Calculated properties

Within AM05, ordered Ga$_{0.2}$Al$_{0.8}$N (Imm2, #44) is found to have a calculated energy band gap of 3.08 eV.
IrCu7 (P4/mmm) was studied in DFT (PBEsol) (remark: without LO-TO splitting), where its top zone-centre optical mode equals 254 cm⁻¹.
Cr2MoVN4 (P3m1) was studied in HSEsol+SOC, where its V/N equals 8.3 A^3/atom.
Within SevenNet-0+D3(BJ) (machine-learned potential), InPO$_{4}$ (I-4, #82) is found to have a G$_{H}$ of 9.60 GPa, a polycrystalline Young's modulus (Hill) of 24.37 GPa, an energy relative to the I41/amd phase of 105.1 meV atom⁻¹, an isotropic Poisson ratio (VRH) of 0.270, a polycrystalline longitudinal sound velocity of 3.007 km/s and a shear sound speed (polycrystalline) of 1.689 km/s.
TiRh7 (Fm-3m) was studied in PBEsol+DMFT, where its calculated energy band gap equals 0.00 eV.
Within r2SCAN meta-GGA, SrGeTa$_{2}$O$_{8}$ (C2/m, #12) (remark: doubtful: two programs disagree under PBEsol) is found to have a directionally averaged hole effective mass (harmonic mean) of 1.726 m_0.
Within PET-OMAD-S (machine-learned potential), GaAlP2 (R3m) is found to have an E$_{form}$ of -0.48 eV/atom.
Ti3TaIn2 (P4/mmm) (at 10 GPa) was studied in MACE-MPA-0 (machine-learned potential) (remark: without LO-TO splitting), where its top zone-centre optical mode equals 259 cm⁻¹.